interstitial H in amorphous InGaZnO4 (cooled at 270 K/ps), 168-atom sample no. 8
functional: DD-PBE0 + transition-state theory with r2SCAN prefactors
remark: a learned potential made the glass; the activation energy is too high, to judge by measurements; the highest saddle's energy is only estimated
log10 diffusion coefficient (cm²/s) of the defect with charge +1 at T = 100 °C: -16.5
log10 diffusion coefficient (cm²/s) of the defect with charge +1 at T = 200 °C: -13.3
log10 diffusion coefficient (cm²/s) of the defect with charge +1 at T = 300 °C: -11.3
log10 diffusion coefficient (cm²/s) of the defect with charge +1 at T = 400 °C: -9.9